DFT results

Cu1 In1 Ni1 in #74, at a pressure of 4.5 GPa by AM05 → N(E) within ~0.2 eV of EF 0.501 states/eV per atom
PbGe3 in P3m1, on the lattice of SnGe3 by LAK → N(E) within ~0.2 eV of EF 0.242 states/eV per atom